Simulation summary

MoNbN (P3m1, no. 156) by GGA-PBEsol → density 8.808 g/cm³, mean distance to the nearest neighbour 2.111 Å, lattice constant a 3.082 Å, lattice constant c 4.649 Å, mean distance from the Mo site to its 3 nearest neighbours 2.096 Å
δ-titanium hydride (Fm3̄m, no. 225) by GGA-PBE → density 3.831 g/cm³, mean distance to the nearest neighbour 1.915 Å, lattice constant a 4.422 Å, mean distance from the Ti site to its 8 nearest neighbours 1.915 Å [observed: density 3.75 g/cm³ (fcc), a = 4.454 Å (CaF2 type)]